First-principles data

We ran LDA on Al5Ta (No. 167) (uniaxial [0001] strain of +1.5%) and found that its density of states within about 0.4 eV of the Fermi energy is 0.289 states/eV per atom and its uniaxial normal stress (compression negative) is 3.541 GPa.

We ran PBE on InN2Sc (No. 123) (remark: doubtful) and found that its hole conductivity effective mass (directional harmonic mean) is 0.528 mₑ.